Computed values

Sn2PbSeTe2 (P21/m)
functional: PBE
mean Pb-site bond distance (CN = 6): 3.199 Å

CsLiO (Cmcm)
functional: HSE06
calculated minimum direct band gap: 2.836 eV